Calculated properties

Formula & System & Functional & Nearest-neighbour Si–Hf distance, charge state -4 [angstrom] & Distance of the Si atom from the lattice site, charge -4 [angstrom] \\
\hline
baddeleyite-type HfO₂ & Si substituting for O, 4e Wyckoff site with mixed coordination by hafnium (3) and oxygen (1), ⟨d⟩ = 2.19 Å over all neighbours & HSE06 & 2.43 & 1.32 \\